Calculated properties

Q: What does LDA give for HfZr5In3N3 (Cm)?
A: The density of states within about 0.4 eV of the Fermi level is 0.413 states/eV per atom.

Task: estimate the HSE06 result for W4GeSi7 (P4mm).
Answer: density of states within about 0.4 eV of the Fermi level 0.072 states/eV per atom

Q: What does r²SCAN give for CuAu2BiSe4 (I-42m)?
A: The density of states within about 0.4 eV of the Fermi level is 0.594 states/eV per atom and the highest zone-centre vibration of the computed cell is 193.0 cm⁻¹.

Q: What does optB86b-vdW give for Co4SiGe (P4/mmm)?
A: The density of states within about 0.4 eV of the Fermi level is 1.579 states/eV per atom.

Task: estimate the PBEsol result for TiGa2 (Cmmm) (remark: doubtful: the cells may differ in a second way, such as a distortion that only some of them made, so their differences needn't come from the stated change).
Answer: density of states within about 0.4 eV of the Fermi level 0.708 states/eV per atom and highest zone-centre vibration of the computed cell 281.9 cm⁻¹

Q: What does TM give for NbPt (P4/mmm)?
A: The density of states within about 0.4 eV of the Fermi level is 0.617 states/eV per atom.

Q: What does HSE06 give for Sr4ZnAu (P4/mmm)?
A: The density of states within about 0.4 eV of the Fermi level is 1.005 states/eV per atom.

Task: estimate the r²SCAN result for RuNi2Ge3 (P4/mmm).
Answer: density of states within about 0.4 eV of the Fermi level 0.386 states/eV per atom and highest zone-centre vibration of the computed cell 237.2 cm⁻¹

Task: estimate the r²SCAN result for Rb2NbF4 (Fmmm).
Answer: density of states within about 0.4 eV of the Fermi level 0.747 states/eV per atom and highest zone-centre vibration of the computed cell 502.0 cm⁻¹

Task: estimate the vdW-DF3-opt2 result for CaCdGa3 (F222).
Answer: density of states within about 0.4 eV of the Fermi level 0.249 states/eV per atom

Q: What does LDA give for Sn3BiSbSe6 (P312)?
A: The density of states within about 0.4 eV of the Fermi level is 0.177 states/eV per atom, the shear modulus (Hill average) is 20.53 GPa, the Young's modulus (Hill average) is 53.35 GPa, the highest zone-centre vibration of the computed cell is 169.0 cm⁻¹, the Poisson's ratio (Hill average) is 0.299 and the longitudinal speed of sound in a polycrystal is 3.360 km/s.

Q: What does PBEsol give for AuCaSb (F-43m)?
A: The density of states within about 0.4 eV of the Fermi level is 0.106 states/eV per atom and the highest zone-centre vibration of the computed cell is 207.7 cm⁻¹.

Q: What does SG4 give for AuAl (P4/nmm)?
A: The density of states within about 0.4 eV of the Fermi level is 0.277 states/eV per atom.

Task: estimate the PBEsol result for BeCuAgSnTe4 (I-4).
Answer: density of states within about 0.4 eV of the Fermi level 0.253 states/eV per atom, shear modulus (Hill average) 19.60 GPa, Young's modulus (Hill average) 52.27 GPa, highest zone-centre vibration of the computed cell 463.7 cm⁻¹, energy of mixing from BeCu2SnTe4 and BeAg2SnTe4 in the I-42m structure 1.245 meV/atom and Poisson's ratio (Hill average) 0.333

Q: What does PBEsol give for NbO2 (Pa-3)?
A: The density of states within about 0.4 eV of the Fermi level is 0.809 states/eV per atom and the highest zone-centre vibration of the computed cell is 550.3 cm⁻¹.

Q: What does LDA give for PbSi3 (C2/m)?
A: The density of states within about 0.4 eV of the Fermi level is 0.144 states/eV per atom.

Task: estimate the r²SCAN result for Zr7TiC2N2 (Imm2).
Answer: density of states within about 0.4 eV of the Fermi level 0.572 states/eV per atom, highest zone-centre vibration of the computed cell 594.4 cm⁻¹ and energy of mixing from Zr4CN and Ti4CN in the Cmmm structure 27.79 meV/atom

Q: What does revTPSS give for MgCd5Ir4Ag2 (I4/mmm)?
A: The density of states within about 0.4 eV of the Fermi level is 0.541 states/eV per atom.

Q: What does rVV10 give for ZrSeTe (P3m1)?
A: The density of states within about 0.4 eV of the Fermi level is 0.290 states/eV per atom.

Task: estimate the r2SCAN+SOC result for V3Ta2WC6 (P4mm).
Answer: density of states within about 0.4 eV of the Fermi level 0.457 states/eV per atom

Task: estimate the HSE06 result for TaMoIr10 (C2/m).
Answer: density of states within about 0.4 eV of the Fermi level 0.464 states/eV per atom

Task: estimate the PBEsol result for Pt3Cu (P4/mmm).
Answer: density of states within about 0.4 eV of the Fermi level 1.223 states/eV per atom

Q: What does WC give for Au4O3 (I41/amd)?
A: The density of states within about 0.4 eV of the Fermi level is 0.356 states/eV per atom.

Q: What does M06-SX give for LaY2Al9 (R-3m)?
A: The density of states within about 0.4 eV of the Fermi level is 0.364 states/eV per atom.